{"formula": "Sc2SiGeO7", "sg": "Cm, #8", "case": "(001)-plane biaxial strain: -2.25%", "xc": "DFT (r2SCAN)", "longest distance from Ge to its first shell of neighbours [Å]": 1.748, "strain normal to the (001) plane [%]": 2.266}
{"formula": "copper germanium telluride", "sg": "Imm2, #44", "xc": "DFT (r2SCAN)", "longest distance from Ge to its first shell of neighbours [Å]": 2.712}